HSE06 gives Si-site C near the boundary between SiO2 and polar-face 4H-SiC (1.3 Å into the amorphous SiO2 from interface 2, the C face, (000-1), of 4H-SiC against SiO2, at a site bonded to 4 O) (remark: one site in one model; involves a charge that breaks a bond of the interface's own; this method missed its lab check) an isotropic C-13 hyperfine coupling of the atom with the most spin at charge state -1 of 112.2 MHz.